First-principles data

Calculations on a surface Mo atom (bonded to 10 Mo, and to C of the adsorbate; level with the adsorbate-free surface's top heavy atom) beside intact adsorbed CF3COOH on bare Mo(110) (coverage 0.89 per nm²) with PBEsol ΔSCF on r²SCAN+rVV10 geometries (remark: its lab check passed, but had no case like this) yield an EB(Mo 3d5/2) (EF = 0, calibrated to one experimental line) of 227.57 eV and a binding energy offset of the molybdenum 3d5/2 photoemission peak from the substrate's own peak of -0.33 eV.